Formula; Space group; System; Functional; Remark; Isotropic ³³S hyperfine constant [MHz]; Anisotropic ³³S hyperfine parameter b (A∥ = a + 2b) [MHz]
Si (silicon); -; substitutional C atom adjacent to a substitutional S atom (C_Si–S_Si), charge +1, spin 1/2, about C3v symmetry, nucleus: S with 3 Si at 2.30 to 2.31 Å, part of the defect, 3.21 Å from the atom with the most spin; PBEsol on HSE06 geometries; "sensitive to the k-mesh; the isotropic part lacks core polarization"; 26.4; 0.23
monoclinic hafnium oxide; P21/c, monoclinic; substitutional S impurity at the O site (S_O), charge -1, spin 1/2, on the O site with 3 Hf at a mean 2.08 Å, about C1 symmetry, nucleus: S with 3 Hf at 2.37 to 2.52 Å and 2 O at 2.66 to 2.70 Å, part of the defect, 2.39 Å from the atom with the most spin; PBEsol on HSE06 geometries; the isotropic part lacks core polarization; -2.47; -0.20
bixbyite In2O3; Ia-3; S on O's site, charge +1, spin 1/2, about C1 symmetry, nucleus: S with 4 In at 2.36 to 2.81 Å and 1 O at 2.38 Å, part of the defect and with the most spin; DD-PBE0 on HSE06 geometries; "this charge is never the stable one; the isotropic part lacks core polarization"; 66.6; 43.9
alpha-quartz silica; -; substitutional S impurity at the O site (S_O), charge +1, spin 1/2, about C1 symmetry, nucleus: S with 2 Si at 2.17 to 2.18 Å, part of the defect and with the most spin; PBEsol on HSE06 geometries; the isotropic part lacks core polarization; 21.3; 71.8
InGaZnO4 (IGZO); P2/m, monoclinic; substitutional S impurity at the O site (S_O), Ga and Zn ordered in rows, charge +1, spin 1/2, on the O site with 2 Ga and 2 Zn at a mean 2.03 Å, about Cs symmetry, nucleus: S with 2 Ga at 2.25 Å and 2 Zn at 2.27 to 2.46 Å, part of the defect and with the most spin; r2SCAN on HSE06 geometries; "this charge is never the stable one; the isotropic part lacks core polarization"; 52.6; 52.4